- non-crystalline Si3N4 with 4.3 surface NH2 and 4.3 surface NH per square nanometer, reaction N-H* + Co(iPr-amd)2 → N-Co(iPr-amd)* + HiPr-amd (Co(iPr-amd)2 = bis(N,N'-diisopropylacetamidinato)cobalt), surface cell area 2.33 nm², p = 10 Pa: transition-state theory on r2SCAN+rVV10 (remark: not checked against measurements; its edge-sharing tetrahedra may be unusually reactive; one patch of a glass that a learned potential made; the slab has a lower form) Arrhenius desorption energy E_des of the gaseous product, T = 250 °C 0.96 eV, log10(A_des / s⁻¹) for the gaseous product at 250 °C 19.3, log10 k_des (k_des in s⁻¹) for the gaseous product at 250 °C 10.0
- amorphous SiO2 with 4.1 OH/nm², reaction [C6H5O]* + MoCl5 → Cl* + [C6H5O]MoCl4 at a full inhibitor layer of phenol (bound by phenol + OH* → C6H5O* + H2O; 4.1 per nm²), less one molecule per cell,, surface cell area 1.45 nm², p = 10 Pa: transition-state theory on r2SCAN+rVV10 (remark: not checked against measurements; one patch of a glass that a learned potential made; the slab has a lower form; with estimated vibrations) Arrhenius desorption energy E_des of the gaseous product, T = 400 °C 0.88 eV, log10(A_des / s⁻¹) for the gaseous product at 400 °C 19.6, log10 k_des (k_des in s⁻¹) for the gaseous product at 400 °C 13.0
- amorphous HfO2 with 6.7 OH per nm², reaction O-H* + Y(MeCp)3 → O-Y(MeCp)2* + MeCpH (Y(MeCp)3 = tris(methylcyclopentadienyl)yttrium) at a full inhibitor layer of butanethiol (bound by BuSH + OH* → C4H9S* + H2O; 3.3 per nm²), less one molecule per cell,, 1.19 nm² cell, gas at 10 Pa: transition-state theory on optB88-vdW//r2SCAN+rVV10 (remark: not checked against measurements; one patch of a glass that a learned potential made; the separated products may be too high; with estimated vibrations) Arrhenius desorption energy E_des of the gaseous product, T = 250 °C 1.01 eV, log10 k_des (k_des in s⁻¹) for the gaseous product at 250 °C 7.3
- Cl/Si(100)-(2×1) at one Cl per dimer atom, reaction Ru(tmm)(CO)3 → Ru(tmm)(CO)2* + CO (Ru(tmm)(CO)3 = tricarbonyl(trimethylenemethane)ruthenium), surface cell area 1.18 nm², p = 10 Pa: transition-state theory on HSE06-D3(BJ)//r2SCAN+rVV10 (remark: not checked against measurements) Arrhenius desorption energy E_des of the gaseous product, T = 250 °C 0.07 eV, log10 k_des (k_des in s⁻¹) for the gaseous product at 250 °C 12.7
- NH-terminated TiN(111) (a full NH monolayer on the sites of the next N layer), reaction N-H* + MoOCl4 → N-MoOCl3* + HCl, surface cell area 0.93 nm², p = 10 Pa: transition-state theory on optB88-vdW//r2SCAN+rVV10 (remark: not checked against measurements; the path was followed in a higher electronic state) Arrhenius desorption energy E_des of the gaseous product, T = 250 °C 0.39 eV, log10 k_des (k_des in s⁻¹) for the gaseous product at 250 °C 11.0
- pristine W(110), reaction [C6H5N]H* + Mo(NtBu)2(NMe2)2 → [C6H5N]Mo(NtBu)2(NMe2)* + HNMe2 (Mo(NtBu)2(NMe2)2 = bis(tert-butylimido)bis(dimethylamido)molybdenum) at a full inhibitor layer of aniline (bound by aniline → C6H6N* + ½ H2; 2.7 per nm²), surface cell area 1.48 nm², p = 10 Pa: transition-state theory on rev-vdW-DF2//r2SCAN+rVV10 (remark: not checked against measurements; with estimated vibrations) Arrhenius desorption energy E_des of the gaseous product, T = 250 °C 0.58 eV, log10 k_des (k_des in s⁻¹) for the gaseous product at 250 °C 11.3
- OH-terminated wz-CoO(0001), 5.7 bridge-bonded OH per nm², a model for cobalt's native oxide, reaction O-H* + Hf(NMe2)4 → O-Hf(NMe2)3* + HNMe2 (Hf(NMe2)4 = tetrakis(dimethylamido)hafnium) at a full inhibitor layer of butylphosphonic acid (bound by BuPO3H2 → PC4H10O3* + H*; 2.8 per nm²), less one molecule per cell,, surface cell area 1.40 nm², p = 10 Pa: transition-state theory on rev-vdW-DF2//r2SCAN+rVV10 (remark: not checked against measurements; a product has no bond to the surface, and might desorb; this method nearly closes the oxide's gap; with estimated vibrations) Arrhenius desorption energy E_des of the gaseous product, T = 250 °C 0.42 eV, log10 k_des (k_des in s⁻¹) for the gaseous product at 250 °C 12.8
- amorphous Al2O3 bearing 7.2 fluorine atoms per square nanometer, reaction F* + HfCl4 → Cl* + HfFCl3 at a full inhibitor layer of (dimethylamino)trimethylsilane (bound by SiMe3(NMe2) → SiMe3(NMe2)*; 0.9 per nm²), surface cell area 1.11 nm², p = 10 Pa: transition-state theory on r2SCAN+rVV10 (remark: not checked against measurements; one patch of a glass that a learned potential made; the slab has a lower form; with estimated vibrations) Arrhenius desorption energy E_des of the gaseous product, T = 250 °C 1.32 eV, log10(A_des / s⁻¹) for the gaseous product at 250 °C 17.7, log10 k_des (k_des in s⁻¹) for the gaseous product at 250 °C 5.0